When SnSiSe4 (space group P-42c) is calculated with r2SCAN+rVV10, the pressure coefficient of the band gap dE_g/dP is -65.4 meV/GPa, the calculated volumetric deformation potential of the energy gap is 1.87 eV, the calculated logarithmic volume derivative of the minimum direct bandgap is 1.14 eV and the inverse volume compressibility is 28.7 GPa.